Simulation summary

compound  symmetry  functional  remark  mixing energy relative to ZrFe4Si2 and ZrFe4Ge2 in the P42/mnm structure [meV per atom]
ZrFe4SiGe  Cmmm, No. 65  HSE06  doubtful  1.544
Zr2Fe8Si3Ge  Amm2  rMS-RPBEl  doubtful: it includes the strain energy of another functional's geometry  -0.459